Simulation summary

When BiBrO (P4/nmm) is measured, the formation enthalpy is -297 kJ/mol, or -1.03 eV/atom. BiBrO (Pnma, no. 62) was studied in GGA-PBEsol, where its enthalpy of formation equals -1.16 eV/atom. Within AM05, a (0001) film of Al2O3 (about 9 Å thick, with In for the outermost Al) is found to have a conduction band minimum below the vacuum level of 2.21 eV. A (010) slab of Nb-Mo compound NbMo (Cmmm, no. 65) (film 11.5 angstroms in thickness) was studied in PET-MAD-S 1.6 (machine-learned potential), where its E_surf equals 2.44 J/m². Within MACE-MPA-0+D3(BJ) (machine-learned potential), InGaAl2O6 (Cm) is found to have a bulk modulus of 148 GPa. a Ge2O6Ti(001) slab (C2, no. 5) (film 17.3 angstroms in thickness) was studied in LDA (remark: doubtful: it includes the strain energy of another functional's geometry), where its E_surf equals 0.75 J/m². In the lab, S2Sn (P-3m1) shows a smallest direct gap of 2.88 eV (CdI2 type (C6), direct transition, optical absorption). 2H-S2Sn was studied in PBE+D3(BJ), where its calculated Eg (direct) equals 1.625 eV. GeO8Si3 (C2/m, no. 12) was studied in SevenNet-0 (machine-learned potential), where its enthalpy of formation equals -2.38 eV/atom. Within r2SCAN+D3(BJ)-ATM, a B_Si center (site 1 of 3) in CSi3 (Imm2, no. 44) (B doping level: 8.33%) is found to have a DOS within ~0.4 eV of EF of 0.089 states/eV per atom.